Simulation summary

We ran r²SCAN+rVV10 on Gd/Nb co-substituted ZrO₂ (monoclinic, P21/c) with cation fractions of 12.5% and 12.5%, respectively (fully relaxed, single Zr₂₄Gd₄Nb₄O₆₄ SQS) (remark: not checked against measurements) and found that its Hill bulk modulus, BH is 143 GPa and its Hill shear modulus, GH is 85 GPa.
When the gas-phase reaction NbCl5(OH2) → NbCl5 + H2O is calculated with PBE0-D3(BJ) (remark: not checked against measurements), the bond dissociation enthalpy, ΔH_298 is 59.0 kJ mol⁻¹ and the ΔS_rxn at 298 K and 1 bar is 127 J/(mol K).
We ran ωB97M-V/C-PCM//B3LYP-D4 on the cleavage of the SiH(OH)-Si backbond by HF₂⁻ in water on an edge of the H-capped Si10 cage model of Si(100) (3 added explicit waters, c(etchant) = 1 mol/L, along the associative path) (remark: this method missed its lab check; the vibrations don't confirm a saddle) and found that its overall free-energy barrier ΔG‡ (25 °C, largest climb from the reactants or any earlier minimum) is 53.3 kJ mol⁻¹ and its per-bond log10 TST rate (rate in s⁻¹) for 1 M etchant at T = 25 °C is 3.5.
We ran PBEsol + Landauer transport on Mn at the Σ11 (113)[1-10] symmetric tilt grain boundary in fcc Ir (substituting for Ir, 8.16 solute atoms per nm²) (remark: the same calculation in r2SCAN missed its lab check on pure metals' clean boundaries; what a magnetic solute adds depends strongly on the functional; may not be converged) and found that its solute-induced increase in specific grain boundary resistance is 0.246 fΩ m², its resistance-area product is 0.524 fΩ m², its mean reflection coefficient for electrons is 51.7 % and its Landauer G/A is 0.9865 ×10¹⁵ S/m².